With PET-OMat-S (machine-learned potential), we obtain for ordered Sc<sub>0.75</sub>Al<sub>0.25</sub>N in P2<sub>1</sub>/m, #11 a formation energy of -1.73 eV/atom. Calculations on the lithium gold chloride LiAuCl<sub>2</sub> in P3m1, #156 with PET-OMat-S (machine-learned potential) yield a formation energy of -0.98 eV/atom. Calculations on PbSi<sub>2</sub>N<sub>4</sub> in Cc, #9 with MACE-MPA-0 (machine-learned potential) yield a formation energy of -0.22 eV/atom. Calculations on VTi3Si2Ge2 in Pm with LAK (remark: doubtful: it includes the strain energy of another functional's geometry) yield a formation energy of -0.51 eV/atom. With GGA-PBEsol, we obtain for Cd<sub>4</sub>BeSe<sub>2</sub>Te<sub>3</sub> in Imm2, #44 a formation energy of -0.41 eV/atom. Calculations on GeSiO<sub>3</sub> in Amm2, #38 with GGA-PBEsol yield a formation energy of -1.91 eV/atom. With rev-vdW-DF2, we obtain for InBPSb in R3m, #160 a formation energy of -0.03 eV/atom. With r2SCAN meta-GGA, we obtain for Ga2Al3N4As in Imm2 a formation energy of -0.84 eV/atom. Calculations on Zr2S3Se in P3m1 with rev-vdW-DF2 yield a formation energy of -1.62 eV/atom. With GGA-PBEsol, we obtain for Mo<sub>4</sub>Al<sub>2</sub>CN in P-3m1, #164 a formation energy of -0.25 eV/atom. With r²SCAN+D3(BJ), we obtain for K<sub>2</sub>Hg<sub>3</sub>Si<sub>2</sub>S<sub>8</sub> in C2, #5 a formation energy of -0.85 eV/atom. With GGA-PBE, we obtain for the scandium ruthenium cobalt carbide Sc<sub>2</sub>Ru<sub>3</sub>Co<sub>3</sub>C<sub>2</sub> in P-4m2, #115 a formation energy of -0.30 eV/atom. With GGA-PBE, we obtain for the vanadium oxide VO<sub>2</sub> in I4/m, #87 a formation energy of -2.47 eV/atom. Measurements on V2O4 (alpha, P21/c) find a formation enthalpy of -1427.2 kJ/mol (298 K). Calculations on In2Ga2PAs3 in R3m with DFT-LDA (remark: doubtful: it includes the strain energy of another functional's geometry) yield a formation energy of -0.24 eV/atom. Calculations on the calcium lead hafnium oxide CaPbHf<sub>2</sub>O<sub>6</sub> in Pmm2, #25 with GGA-PBE (remark: doubtful: it includes the strain energy of another functional's geometry) yield a formation energy of -2.94 eV/atom. With DFT-LDA, we obtain for Cu2ScGaO4 in P-3m1 a formation energy of -2.09 eV/atom. With GGA-PBE, we obtain for NbSiC<sub>2</sub> in P3m1, #156 a formation energy of 0.03 eV/atom. Calculations on NbMnSi in P-62m with PET-OMat-S (machine-learned potential) yield a formation energy of -0.59 eV/atom. With GGA-PBE, we obtain for Pb<sub>2</sub>SbNbTe<sub>6</sub> in P-3m1, #164 (remark: doubtful: it includes the strain energy of another functional's geometry) a formation energy of 0.00 eV/atom. With vdW-DF-C09, we obtain for the niobium arsenide NbAs<sub>2</sub> in I4/mmm, #139 a formation energy of -0.40 eV/atom. Calculations on PdCoNi<sub>6</sub> intermetallic in P4/mmm, #123 with GGA-PBEsol yield a formation energy of 0.02 eV/atom. Calculations on the thallium bismuth sulfide TlBiS<sub>2</sub> in P6<sub>3</sub>/mmc, #194 with r2SCAN meta-GGA (remark: doubtful: it includes the strain energy of another functional's geometry) yield a formation energy of -0.49 eV/atom. With GGA-PBE, we obtain for Mg<sub>4</sub>S<sub>2</sub>SeTe in P3m1, #156 a formation energy of -1.21 eV/atom. With GGA-PBE, we obtain for In4PAsSb2 in R3m a formation energy of -0.14 eV/atom. Calculations on In<sub>2</sub>Al<sub>2</sub>PBi<sub>3</sub> in Pmm2, #25 with rSCAN (remark: doubtful: it includes the strain energy of another functional's geometry) yield a formation energy of -0.12 eV/atom. With PET-OMat-S (machine-learned potential), we obtain for InBAsSb in Pmm2, #25 (remark: doubtful: it relaxed to a cell whose proportions differ from the given one's by over 8%) a formation energy of 0.27 eV/atom. With r2SCAN meta-GGA, we obtain for a nanosheet of ordered TiS<sub>1.5</sub>Se<sub>0.5</sub> (remark: doubtful: it includes the strain energy of another functional's geometry) a formation energy of -1.45 eV/atom. Calculations on the molybdenum niobium sulfide MoNbS<sub>4</sub> in P-6m2, #187 with GGA-PBE (remark: doubtful: it includes the strain energy of another functional's geometry) yield a formation energy of -0.94 eV/atom. With DFT-LDA, we obtain for Hf₂W₂SeSTe₆ in Pm (remark: doubtful: it includes the strain energy of another functional's geometry) a formation energy of -0.49 eV/atom. With rSCAN, we obtain for tetragonal WO<sub>3</sub> in P4/nmm, #129 (remark: doubtful: it includes the strain energy of another functional's geometry) a formation energy of -2.32 eV/atom. Measurements on WO3 (monoclinic, P21/c) find a formation enthalpy of -842.7 kJ/mol (298 K). Calculations on ZrSiC<sub>2</sub> in P6<sub>3</sub>mc, #186 with GGA-PBEsol yield a formation energy of 0.00 eV/atom. With GGA-PBE, we obtain for the barium zirconium titanium oxide Ba<sub>3</sub>ZrTi<sub>2</sub>O<sub>9</sub> in P-3m1, #164 (remark: doubtful: it includes the strain energy of another functional's geometry) a formation energy of -3.13 eV/atom.